Simulation summary

Y2Ag2Se3S (Cm), at 4 GPa by mBEEF => calculated band gap Eg 2.18 eV